CH2 adsorbed on hydroxylated α-Al2O3(0001), with 15.3 bridging OH per nm² (coverage 0.73 per nm², intact) was studied in HSE06-D3//r²SCAN+rVV10 (remark: not checked against measurements; at best metastable, as a reacted form is lower in r2SCAN+rVV10), where its E$_{ad}$ (negative values indicate attraction to the surface) equals -1.52 eV.
Within scalar-relativistic MP2, the isolated neutral C–Tl diatomic system (lowest electronic state found, classical scattering by the repulsive part of the potential, by centre-of-mass energy) (remark: not checked against measurements) is found to have a momentum-transfer cross section at 100 eV of 2.93 Å², a momentum-transfer cross section at 300 eV of 1.73 Å², a momentum-transfer cross section at 1000 eV of 0.871 Å² and a momentum-transfer cross section at 3000 eV of 0.403 Å².
the dissociation of gaseous HF into F and H atoms was studied in r²SCAN-D4//ωB97X-D3(BJ) (remark: not checked against measurements), where its dissociation energy at 0 K equals 5.68 eV.
The reaction Zr(CH3)* + F* + Al(CH3)3(g) → Zr(CH3)2* + AlF(CH3)2(g) at a top Zr atom (originally bonded to 6 F) on β-ZrF$_{4}$ (100) surface (1.54 nm² cell) was studied in r²SCAN+rVV10 (remark: not checked against measurements), where its reaction energy of the ligand's uptake equals 0.45 eV.
L12 ZrRh3 (Pm-3m) was studied in r²SCAN + Boltzmann transport with electron-phonon scattering (remark: this method missed its lab check on Hall coefficients for a constant mean free path), where its ordinary low-field Hall coefficient R$_{H}$ at 295 K (negative for electrons) equals 2.38 ×10⁻¹⁰ m³/C and its Hall mobility limited by electron-phonon scattering at T = 295 K equals 20 cm²/Vs.
The reaction AlBr2* + F* + HBr(g) → AlBr3* + HF(g) at a top Al atom (originally bonded to 5 F) on α-AlF$_{3}$(01-12), five-coordinated site (1.92 nm² cell) was studied in rev-vdW-DF2//r²SCAN+rVV10 (remark: not checked against measurements; a state may be metastable), where its reaction energy of the ligand's uptake equals 1.55 eV.
[Cu(C$_{2}$H$_{3}$N$_{3}$)(H$_{2}$O)$_{2}$]⁺ dissolved in water (T-shaped, singlet, ligand bound by 1 ring N, protonated at ring N; ligand, in any protonation state: 1,2,3-triazole) was studied in ωB97M-V/SMD//B3LYP-D4 with no outer waters, where its highest occupied molecular orbital (HOMO) energy equals -8.990 eV, its E(LUMO) (may correspond to a diffuse state) equals 0.557 eV, its solvation energy ΔE$_{solv}$ in implicit solvent equals -253.1 kJ/mol and its dipole moment relative to the centre of mass equals 3.68 D.
An O atom (bonded to 2 In and 2 Zn; 3.80 Å from the defect) at interstitial H (charge +1; as a hydroxyl; nearest metals Zn at 2.4 Å, Zn at 2.5 Å, Zn at 2.7 Å, Ga at 2.9 Å and In at 2.9 Å) in non-crystalline In–Ga–Zn oxide with [In]:[Ga]:[Zn] = 1:3:6 was studied in r²SCAN (remark: such values missed their lab check; a learned potential made the glass), where its ¹⁷O NMR quadrupolar coupling parameter C_Q equals 2.06 MHz and its EFG asymmetry parameter η equals 0.89.